DFT results

At the r²SCAN level, a random substitutional alloy of Sc₁.₈₇₅Al₀.₁₂₅O₃ in No. 206 (remark: The cell didn't keep the structure that is given, since the atoms of one kind of site moved 0.12 Å together, so its values are those of a distorted form) shows a V/N of 11.7 Å³/atom.